SrPtH$_4$ (#71); DFT (r2SCAN); energy of formation: -0.62 eV/atom
Cd$_4$S$_3$Se (#139); vdW-DF-C09; energy of formation: -0.71 eV/atom
MgBe3P2N6 (P1); DFT (PBEsol); energy of formation: -1.10 eV/atom
InGaAl2N4 (Amm2); PET-MAD-S 1.6 (machine-learned potential); energy of formation: -0.95 eV/atom
trigonal Cd4SSeTe2 (P3m1); DFT (r2SCAN); energy of formation: -0.65 eV/atom
Ba$_3$SrO$_4$ (#65); DFT (r2SCAN); energy of formation: -2.79 eV/atom
NbZrCu$_2$ (#99); DFT (r2SCAN); energy of formation: 0.02 eV/atom
ScAsTe (#129); hybrid DFT (HSE06); energy of formation: -1.11 eV/atom
BaBiSe$_3$ (#12); PET-OMat-S (machine-learned potential); energy of formation: -0.97 eV/atom
Hf3S5Se (Cm); r2SCAN+D3(BJ); energy of formation: -1.83 eV/atom
TiMo2SiC4 (P3m1); RPA@r2SCAN; energy of formation: 0.23 eV/atom
AgPbInS$_3$ (#8); SCAN+rVV10; energy of formation: -0.50 eV/atom
CaMgGe$_3$ (#31); optB88-vdW (remark: doubtful: it includes the strain energy of another functional's geometry); energy of formation: -0.26 eV/atom
Na2HgTe2 (P21/m); DFT (r2SCAN); energy of formation: -0.58 eV/atom
Cs$_3$Li$_3$Sb$_2$ (#166); DFT (r2SCAN); energy of formation: -0.63 eV/atom
Ta$_2$Zr$_4$C$_3$ (#156); DFT (PBEsol); energy of formation: -0.60 eV/atom
HfTi$_2$Cu$_3$ (#164); DFT (r2SCAN); energy of formation: -0.10 eV/atom
Ga$_3$AsSb$_2$ (#44); DFT (LDA) (remark: doubtful: it includes the strain energy of another functional's geometry); energy of formation: -0.18 eV/atom
Rh$_2$In$_3$ (#164); hybrid DFT (HSE06); energy of formation: -0.54 eV/atom
Cs2Mg2PBi (P4mm); DFT (PBEsol); energy of formation: -0.55 eV/atom
In$_3$Ga$_2$P$_3$Sb$_2$ (#160); MS-PBEl (remark: doubtful: it includes the strain energy of another functional's geometry); energy of formation: -0.11 eV/atom
NaSrGaF$_6$ (#149); DFT (PBEsol); energy of formation: -3.14 eV/atom
CrNi3Zn2 (P4/mmm); mBEEF; energy of formation: -0.06 eV/atom
AlPN$_2$ (#115); PET-OMat-S (machine-learned potential); energy of formation: -0.13 eV/atom
HfTa$_2$TiN$_2$ (#6); SevenNet-l3i5 (machine-learned potential); energy of formation: -1.11 eV/atom
MoNiSi$_2$ (#129); hybrid DFT (HSE06); energy of formation: -0.54 eV/atom
HfZrPd3Ag (Imm2); r2SCAN+SOC; energy of formation: -0.67 eV/atom
WPtRu (P4/nmm); LAK (remark: doubtful: it includes the strain energy of another functional's geometry); energy of formation: -0.04 eV/atom
ScBa$_2$TaO$_6$ (#38); DFT (LDA) (remark: doubtful: it includes the strain energy of another functional's geometry); energy of formation: -3.66 eV/atom
Ta$_2$Mo$_2$CN (#44); r2SCAN+SOC; energy of formation: -0.50 eV/atom
beta-Y$_2$NCl$_3$ (#12); MS1; energy of formation: -2.28 eV/atom
Cd3Zn2Te5 (R3m); WC; energy of formation: -0.28 eV/atom